Computed values

With HSE06//r2SCAN+rVV10, we obtain for H-covered GaAs(110) at a coverage of 8.9 H atoms/nm², starting from the clean surface (1.35 nm² cell) (remark: r2SCAN+rVV10 missed its lab check on level shifts) a highest occupied state of the slab's upper half relative to the vacuum level of -5.19 eV and a conduction band minimum of the slab's upper half relative to vacuum of -3.06 eV.

Calculations on a rhodium-on-tellurium substitution in alpha-tellurium(IV) oxide (in the growth that favours it most, with chemical potentials relative to the elements of -0.32 eV for Rh and -0.61 eV for Te) with r2SCAN with HSE06 band edges (remark: an unsure finite-size correction; not checked against measurements) yield a formation energy at the VBM for charge state -5 of 16.54 eV.

Calculations on H at the Σ13 (510)[001] symmetric tilt grain boundary in fcc Cu (interstitial, 3.07 solute atoms per nm²) with LAK + Landauer transport (remark: the same calculation in r2SCAN missed its lab check on pure metals' clean boundaries; may not be converged) yield a ΔγGB (specific resistance change from the clean GB) of 0.086 fΩ m², a specific resistance of 0.202 fΩ m², a mean electron reflection probability of 18.5 % and a Landauer conductance per unit area of 0.9178 ×10¹⁵ S/m².

With hybrid DFT (HSE06), we obtain for P21/c Hf₀.₅Zr₀.₅O₂ co-doped with 3.12% Al and 3.12% Gd on the cation sublattice, charge-compensated by vacancies on 1.56% of O sites (stress-free, one quasi-random Hf15Zr15AlGdO63 cell) (remark: not checked against measurements) a mean optical dielectric constant of 4.33.

With rev-vdW-DF2//r2SCAN+rVV10, we obtain for the reaction Cl* + H* → HCl(g) (recombinative desorption) at two top atoms that face each other across a trough (Si-Cl and Si-H) on Si(110) surface with all other surface sites capped by H (1.25 nm² cell) (remark: not checked against measurements) a reaction energy to the separated products of 3.07 eV, a reaction energy ΔE before by-product desorption, products adsorbed of 2.83 eV and a desorption energy E_des (gaseous product) of 0.24 eV.

Calculations on the reaction W-O + HBr → W-Br + H-O of one molecule with one W-O bond in amorphous-phase WO₃ (at one 1.91 Å bond picked as typical, with the attacked W bonded to 5 O, and the leaving O to 2 W at an angle of 108° to the bond) with r2SCAN on r2SCAN+rVV10 geometries (remark: not checked against measurements; a learned potential made the glass; its cells are open ones, with large voids; the search is unsure in glasses with a metal) yield an energy of the pre-reaction complex relative to the gas-phase molecule and the bare glass of -0.32 eV.

Calculations on the reaction Ti(NMe2)4 → Ti(NMe2)3* + NMe2* (dissociative adsorption) on clean cobalt (0001) surface (0.84 nm² cell) with transition-state theory on r2SCAN+rVV10 (remark: this method missed its lab check on barriers; crowded by its periodic images) yield a log k (base 10, s⁻¹) referenced to the adsorbed state, T = 100 °C of 6.2, a log k (base 10, s⁻¹) referenced to the adsorbed state, T = 200 °C of 7.7, a log k (base 10, s⁻¹) referenced to the adsorbed state, T = 300 °C of 8.6 and a log k (base 10, s⁻¹) referenced to the adsorbed state, T = 400 °C of 9.3.

With rev-vdW-DF2//r2SCAN+rVV10, we obtain for the ligand transfer F* + Zn(CH3)2 → CH3* + ZnF(CH3), which hands CH3 to a top Hf atom (originally bonded to 6 F) on HfF₄ (100) surface (1.52 nm² cell) (remark: r2SCAN+rVV10 missed its lab check on barriers; the saddle covers only part of the step; the saddle may be that of another motion) an activation energy from the adsorbed state of 0.25 eV, an energy of the transition state relative to the isolated reactants of -0.32 eV, a reverse barrier from the adsorbed products of 0.08 eV and an overall barrier height with desorption, max(Ej − Ei) for state j after state i of 1.75 eV.

Calculations on an O atom (bonded to 1 In and 3 Zn; 3.70 Å from the defect) at an O vacancy holding one H (charge -1; as H on metal; the missing O was bonded to 1 In and 3 Zn; nearest metals Zn at 1.9 Å, Zn at 2.1 Å, In at 2.3 Å, Zn at 2.4 Å and Zn at 2.8 Å) in amorphous In-Zn oxide (In:Zn = 1:2) with DFT (r2SCAN) (remark: not checked against measurements; a learned potential made the glass; it may ionize in a larger cell; metals trap two of the electrons, and in HSE06 such forms are almost never as stable as charge +1; without the cell's charged background, about 0.2 eV higher per unit of positive charge; with the core hole its sign may differ) yield an initial-state O 1s core-level shift (CLS) from the mean O binding energy in the defect-free film of 0.01 eV and an initial-state contribution to the O 1s binding energy shift, referenced to the same atom with no defect present of -0.15 eV.

Calculations on Ni on Pt's site at the top of the slip by 1/6[11-2] on (111) in Pt (Fm-3m) with RPBE on r2SCAN geometries (remark: not checked against measurements) yield an E_seg at the site nearest the fault plane, negative for binding of 0.057 eV and a ΔE_seg (most favorable site near the fault, negative = segregation favored) of -0.019 eV.

Calculations on the surface reaction SiHCl₃* → SiCl₃* + H* on silicon-terminated CoSi₂(111) precovered with 3.6 CO/nm² (1.12 nm² cell) with rev-vdW-DF2 yield a Si-H bond length in the transition state (breaking bond) of 1.70 angstrom, a rigid-slab imaginary frequency at the first-order saddle point, given as a positive number of 556 1/cm, a net atomic Bader charges summed over the adsorbate in the transition state of -0.26 e and an E_ZPE(TS) − E_ZPE(IS) of -0.09 eV.

With B3LYP-D4/C-PCM with no outer waters, we obtain for aqueous-phase [Sn(C₃H₂O₄)₂(H₂O)₂] (octahedral, singlet, ligand bound by 4 carboxyl O; ligand, in any protonation state: malonate) a distance from the most positive H to its bonded O atom of 0.976 angstrom, a vibrational ZPE of 420.7 kJ mol⁻¹ and a Sn coordination number of 6.